Calculated properties

We ran r2SCAN molecular dynamics on one impact of a neutral 25 eV Cl atom on F- and NH-containing amorphous Si$_{3}$N$_{4}$ after atomic rearrangement (θ$_{i}$ = 0°, b = 1.77 Å from H at +0.7 Å and 1.30 Å from N at 0 Å relative to the top, T$_{slab}$ = 0 K) (remark: one trajectory, not a mean; a learned potential made the glass) and found that its greatest depth of the Cl (below the host's highest atom, negative above it) is 0.32 Å, its closest approach of the projectile to any F atom is 2.61 Å, its closest approach of the projectile to any H atom is 1.67 Å, its closest approach of the projectile to any N atom is 1.66 Å, its closest approach of the projectile to any Si atom is 1.61 Å and its greatest recoil energy of any of the slab's Si atoms is 4.60 eV.